Calculated properties

At the DFT-r2SCAN level, HfTiSnPtSe8 in P2/m (remark: doubtful: it includes the strain energy of another functional's geometry) shows a formation energy referenced to the P2/m phases of Hf₂SnPtSe₈ and Ti₂SnPtSe₈ of 0.980 meV per atom.